compound & case & functional & remark & passivation reaction energy at the midgap Fermi level of amorphous InGaZnO$_{4}$, chemical potential set by Cl$_{2}$ molecules (negative if exothermic) [eV] & passivation reaction energy at the midgap Fermi level of amorphous InGaZnO$_{4}$, HCl consumed and 1/2 H$_{2}$ formed (negative if exothermic) [eV] \\
\hline
V_O + Cl near the interface of a-SiO$_{2}$ on a-InGaZnO$_{4}$ & distance from interface 1 into the amorphous InGaZnO$_{4}$: 3.3 Å & HISS & one site in one model; includes a wider rearrangement of the stack; a lower structure may be missing; not checked against measurements & 0.33 & 1.34 \\
V_O + Cl near the interface of a-Al$_{2}$O$_{3}$ on a-InGaZnO$_{4}$ & distance from interface 1 into the amorphous Al$_{2}$O$_{3}$: 5.1 Å & HSE & one site in one model; a nearby site is lower; a lower state of another sort isn't counted; a lower structure may be missing; not checked against measurements & -0.32 & 0.66 \\